Simulation summary

formula; symmetry; functional; mean distance d_avg of the 2 nearest atoms from the Pt site [Å]
Pt8SbP2; C2/m; r2SCAN meta-GGA; 2.462
Ca8Ni3Pt; Pm, No. 6; r2SCAN meta-GGA; 2.531